Calculated properties

ordered W₀.₅Mo₀.₅SeTe (P3m1), Bi substitutional on Te (site 2 of 4), 1 in 12
functional: r²SCAN+D3(BJ)
cell parameter a: 3.403 Å
c-axis length: 27.31 Å
⟨d⟩ from the doped site to its 3 NNs: 2.875 Å
ΔV/V (per-atom volumes): -0.213 %